1. HfSiO4 in Cmmm, (010) surface, 9.8 Å film: PBEsol mean distance to the nearest neighbour 1.853 Å, distance between the film's outermost nuclei 8.878 Å, shortest distance between two atoms 1.730 Å